Within PET-OMat-S (machine-learned potential), NiCo4V4 (I4/mmm) is found to have a θD from the mean sound velocity of 454.4 K.
Ge2BiInTe5 (P3m1) was studied in mTASK, where its density of electronic states g(E) within roughly 0.4 eV on either side of the Fermi level equals 0.242 states/eV per atom.
AlAuZr (F-43m) was studied in MACE-MPA-0 (machine-learned potential), where its longitudinal sound speed in the polycrystalline material equals 4.512 km s⁻¹, its polycrystalline transverse sound velocity equals 2.378 km s⁻¹ and its θD from the mean sound velocity equals 285.8 K.
Within HSEsol, a neutral vacant P site in Fe3Mg2P (R-3m) (simulation box of 24 atoms) (remark: not the ground state) is found to have a net spin magnetization integrated over the cell of 31.48 μB and a max. atomic spin moment ms of 3.073 μB.
Neutral Nb on the Zr site in Nb2ZrN3 (R32) (simulation box of 48 atoms) was studied in r²SCAN+D3(BJ)-ATM+SOC, where its density of electronic states g(E) within roughly 0.4 eV on either side of the Fermi level equals 0.320 states/eV per atom.
Within DFT (r2SCAN), a neutral vacant Rh site in ordered Hf1.5Zr0.5Rh (P4/mmm) (simulation box of 24 atoms) is found to have a density of electronic states g(E) within roughly 0.4 eV on either side of the Fermi level of 0.827 states/eV per atom.
Ti on the Y site in ScY2Te2 (P4/mbm) (1-in-12 replacement) was studied in r²SCAN+SOC, where its energy of substitution equals 1.72 eV.
GaAl2Zn3Hf (C2/m) was studied in SevenNet-0 (machine-learned potential), where its average volume per atom equals 18.3 Å³ per atom.